DFT results

scalar-relativistic Hartree-Fock gives a single gas-phase pair of neutral Br and Hg atoms (lowest electronic state found, relative to the separate atoms) (remark: not checked against measurements) an E_int at R = 0.35 Å of 9589.2 eV, an E_int at R = 0.4 Å of 6622.0 eV, an E_int at R = 0.45 Å of 4675.2 eV, an E_int at R = 0.5 Å of 3326.4 eV, an E_int at R = 0.6 Å of 1775.0 eV and an E_int at R = 0.7 Å of 1029.4 eV.

scalar-relativistic r2SCAN gives a single gas-phase pair of neutral H and Al atoms (lowest electronic state found, relative to the separate atoms) (remark: not checked against measurements) an E_int at R = 1.2 Å of -0.949 eV and an E_int at R = 1.3 Å of -1.949 eV.

scalar-relativistic Hartree-Fock gives a single gas-phase pair of neutral C and In atoms (lowest electronic state found, relative to the separate atoms) (remark: not checked against measurements) an E_int at R = 1 Å of 51.24 eV, an E_int at R = 1.1 Å of 33.91 eV, an E_int at R = 1.2 Å of 22.60 eV, an E_int at R = 1.3 Å of 14.98 eV, an E_int at R = 1.4 Å of 9.599 eV and an E_int at R = 1.5 Å of 5.862 eV.

scalar-relativistic LDA predicts that an isolated pair of neutral Ga and Y atoms (lowest electronic state found, relative to the separate atoms) (remark: not checked against measurements) has an E_int at R = 0.7 Å of 582.7 eV, an E_int at R = 0.8 Å of 342.2 eV, an E_int at R = 0.9 Å of 212.6 eV, an E_int at R = 1 Å of 136.8 eV, an E_int at R = 1.1 Å of 89.35 eV and an E_int at R = 1.2 Å of 58.64 eV.